Formula, Theory, Remark, ΔEc (film relative to the substrate) [eV]
"F-43m AlP(100) on F-43m GaP(100), fit 2", r²SCAN+rVV10 with HSE06 band edges, this method missed its lab check, -0.62